Computed values

PbMgCa2Ge2 in P-4m2, #115 (P-4m2 order with 33% unlike pairs) was studied in r2SCAN+SOC, where its density of states within about 0.4 eV of the Fermi level equals 0.247 states/eV per atom.

Within PBE, W5N6 in P63/mcm is found to have a density of states within about 0.4 eV of the Fermi level of 0.153 states/eV per atom.

Within optB86b-vdW, SnZnCu2La2 in Pc, #7 is found to have a density of states within about 0.4 eV of the Fermi level of 0.739 states/eV per atom.

Within LDA, Ga6Se2Te7 in C2/m is found to have a density of states within about 0.4 eV of the Fermi level of 0.396 states/eV per atom.

Within r²SCAN, PbSiGe2 in R3m, #160 is found to have a density of states within about 0.4 eV of the Fermi level of 0.132 states/eV per atom.

Bi2Rh in P2_1/c, #14 was studied in LAK, where its density of states within about 0.4 eV of the Fermi level equals 0.290 states/eV per atom.

Within PBE, Ti5HfN6 in P-6m2, #187 (on the lattice of HfZr5N6) is found to have a density of states within about 0.4 eV of the Fermi level of 0.483 states/eV per atom.

MoWP2I2 in Pmc2_1, #26 (-1.5% biaxial strain in the (010) plane) was studied in rev-vdW-DF2, where its density of states within about 0.4 eV of the Fermi level equals 0.595 states/eV per atom, its energy relative to the unstrained cell equals 4.858 meV/atom and its mean in-plane stress, positive in tension equals -2.540 GPa.